DFT results

crystal & space group & case & method & remark & result \\
\hline
monoclinic HfO$_2$ & P2$_1$/c & complex of Hf-site Mg and Hf-site Y, minimum-energy configuration at every charge state & DFT-r2SCAN & the pair may not be bound; not checked against measurements & relaxation volume for q = -3, E$_F$ at the VBM 11.5 Å³; relaxation volume at charge -3, Fermi level at the bottom of the conduction band 8.9 Å³; strain derivative of the defect formation energy, dE_f/dε, for biaxial tension in the (001) plane, q = -3, E$_F$ at the VBM -218 meV/%; slope of defect formation energy vs. tensile strain, uniaxial stress along [100], charge -3, Fermi level at the valence band edge -179 meV/% \\
wurtzite GaN & P6$_3$mc & complex of Ga-site B and Ga-site In, charge +1, spin 1/2, about C1 symmetry, nucleus: In with 4 N at 2.09 to 2.16 Å, part of the defect, 3.83 Å from the atom with the most spin & PBEsol on HSE06 geometries & - & NQCC of ¹¹⁵In 84.5 MHz; ∫(ρ↑ − ρ↓) dV over the atom's Voronoi cell 0.000 electrons \\
β-Si$_3$N$_4$(0001) bearing 6.0 NH$_2$ groups and 6.0 NH groups per nm² & - & reaction N-H* + MnCp2 → N-Mn(C5H5)* + CpH (first ligand exchange), lateral cell area of 1.50 nm² & r2SCAN+rVV10 & - & zero-point energy correction to the activation energy from the adsorbed state -0.14 eV; ZPE(TS) − ZPE(separated reactants) -0.11 eV; zero-point energy correction to the reaction energy from the separated reactants to the separated products -0.04 eV \\
Ti_Si substitutional defect at the Σ11 (113) symmetric [1$\bar{1}$0]-tilt grain boundary in fluorite NiSi$_2$ & - & one segregated atom for every 0.72 nm² of boundary & RPBE & not checked against measurements; the cut leaves faces that lie above the crystal's plain ones & Δ(2γ_int) per solute atom in the Rice-Wang model, solute in the as-cleaved position (negative = embrittling) 1.84 eV \\